Simulation summary

We ran py-sc-fermi, on r2SCAN's energies with HSE06's band edges on Pb4TiO10 (P-1, no. 2) and found that its log10 of the free electrons per cm³ at 300 K is 20.6, its Fermi level at 300 K, below the conduction-band bottom is -0.95 eV and its log10 of the dissolved donor atoms per cm³ is 20.6.
We ran py-sc-fermi, on r2SCAN's energies with HSE06's band edges on MgSn2O5 (Cmcm, no. 63) and found that its log10 of the free electrons per cm³ at 300 K is 15.2, its Fermi level at 300 K, below the conduction-band bottom is 0.21 eV and its log10 of the dissolved donor atoms per cm³ is 20.0.
When brownmillerite Sr2In2O5 is calculated with py-sc-fermi, on r2SCAN+rVV10's energies with HSE06's band edges (remark: for the dopant alone), the log10 of the free electrons per cm³ at 300 K is 7.8 and the Fermi level at 300 K, below the conduction-band bottom is 0.65 eV.